Calculated properties

formula, symmetry, functional, result
Ca2 Fe1 O6 Sb1, P2_1/c, DFT-HSE06, sizes of the largest moments within atomic spheres (Fe) 4.07 μB
Au1 Cu1 In1 Mg1, F-43m, DFT-r2SCAN, volume 17 Å³/atom
Au1 N1 Zr3, Cmcm, DFT-r2SCAN, interband ε2 (0.5 eV) 36; interband ε2 (0.75 eV) 34; interband ε2 (1 eV) 28; interband ε2 (1.25 eV) 27; interband ε2 (1.5 eV) 24; interband ε2 (2 eV) 22
Ac1 Ba1 Mn1 S4, Cmcm, DFT-r2SCAN, site moments (Mn) 3.65 μB
Am1 K1 Se4 Si1, P2_1, r2SCAN+rVV10, hole mass (along b) 0.93 m_e; hole mass (along a) 10 m_e
In1 Pd6 Sb1, P-6m2, DFT-r2SCAN, shear modulus 41.4 GPa; Young's modulus 114 GPa; Poisson ratio 0.38; density 11.3 g/cm³; hydrostatic bulk modulus 163 GPa; universal anisotropy index 1.1
C12H8CuI2N2O4, P2_1/c, r2SCAN+rVV10, "sizes of spin moments (with spin-orbit coupling, Cu) 0.64 μB"
C18H24N2O4, P-1, r2SCAN+rVV10, mean electron effective mass 3.90 m_e